First-principles data

At the derived from Eliashberg theory (on r²SCAN's linear response, with PBEsol's spin-orbit correction) level, tetragonal Ta5Si3 shows a J_d (clean limit) of 0.00 MA/cm². At the derived from Eliashberg theory (on r²SCAN's linear response, with PBEsol's spin-orbit correction) level, Hf2 N3 Y1 in P-3m1 shows a J_d (clean limit) of 43 MA/cm². According to derived from Eliashberg theory (on r²SCAN's linear response, with PBEsol's spin-orbit correction), CaAu10Al2 in Fmmm has a J_d (clean limit) of 7.3 MA/cm². At the derived from Eliashberg theory (on r²SCAN's linear response, with PBEsol's spin-orbit correction) level, Cu1 Sn6 Y2 in Cmmm shows a J_d (clean limit) of 0.00 MA/cm². At the derived from Eliashberg theory (on r²SCAN's linear response, with PBEsol's spin-orbit correction) level, Mo8 W1 in I4/mmm shows a J_d (clean limit) of 5.1 MA/cm². At the derived from Eliashberg theory (on r²SCAN's linear response, with PBEsol's spin-orbit correction) level, C1 Si1 Th1 W2 in Cmcm shows a J_d (clean limit) of 2 MA/cm². At the derived from Eliashberg theory (on r²SCAN's linear response, with PBEsol's spin-orbit correction) level, Ir5 P2 Y2 in P4/mmm shows a J_d (clean limit) of 0.00 MA/cm². According to derived from Eliashberg theory (on r²SCAN's linear response, with PBEsol's spin-orbit correction), La4Ga2Sn5 in C2/m (spin-orbit: if heavy) has a J_d (clean limit) of 5.75 MA/cm². According to derived from Eliashberg theory (on r²SCAN's linear response, with PBEsol's spin-orbit correction), Al1 Hf3 N1 in Cmcm has a J_d (clean limit) of 1.77 MA/cm². At the derived from Eliashberg theory (on r²SCAN's linear response, with PBEsol's spin-orbit correction) level, Hf2ZnAl3 in R-3m shows a J_d (clean limit) of 0.00 MA/cm². According to derived from Eliashberg theory (on r²SCAN's linear response, with PBEsol's spin-orbit correction), Sb1 Sc5 Se5 in C2/m has a J_d (clean limit) of 0.00 MA/cm². At the derived from Eliashberg theory (on r²SCAN's linear response, with PBEsol's spin-orbit correction) level, Ba1 Mg5 Sn2 in Immm shows a J_d (clean limit) of 0.00 MA/cm². According to derived from Eliashberg theory (on r²SCAN's linear response, with PBEsol's spin-orbit correction), As2 Cd1 Sn2 in R-3m has a J_d (clean limit) of 2.81 MA/cm². At the derived from Eliashberg theory (on r²SCAN's linear response, with PBEsol's spin-orbit correction) level, Cu1 Ga3 Hf2 in Cm shows a J_d (clean limit) of 0.00 MA/cm². According to derived from Eliashberg theory (on r²SCAN's linear response, with PBEsol's spin-orbit correction), Hg1 P1 Sb1 Sn3 in P21/m has a J_d (clean limit) of 11.3 MA/cm². According to derived from Eliashberg theory (on r²SCAN's linear response, with PBEsol's spin-orbit correction), Mo1 Pt4 in I4/m has a J_d (clean limit) of 0.00 MA/cm². At the derived from Eliashberg theory (on r²SCAN's linear response, with PBEsol's spin-orbit correction) level, Al4 Ca1 W2 in I4/mmm shows a J_d (clean limit) of 0.00 MA/cm². At the derived from Eliashberg theory (on r²SCAN's linear response, with PBEsol's spin-orbit correction) level, hexagonal TaSi2 shows a J_d (clean limit) of 2.25 MA/cm².